First-principles data

The (11-20) surface of Cd4HgTe5 [R3m] (4.6 Å film) was studied in PBEsol, where its surface energy equals 0.21 J/m2.
Within SevenNet-l3i5 (machine-learned potential), an inverse Heusler CoMn₂Si(110) slab [F4̄3m, no. 216] (4.0 Å film) is found to have a surface energy of 2.21 J/m2.